Calculated properties

[transition-state theory on rev-vdW-DF2//r²SCAN+rVV10] bare (110) face of tungsten, reaction [C4H9O3P]H* + MoO2Cl2 → [C4H9O3P]MoOCl2(OH)* at a full inhibitor layer of butylphosphonic acid (bound by BuPO3H2 → PC4H10O3* + ½ H2; 5.4 per nm²), less one molecule per cell,, surface cell area 1.48 nm², p = 10 Pa (remark: not checked against measurements; from a constrained structure, not a true saddle; its electronic state is in doubt; other bonds change too; the reference layer relaxed to a lower form; the top may be a constrained point on the way into the layer; with estimated vibrations): log10(k_rev/s⁻¹) at 400 °C = 2.7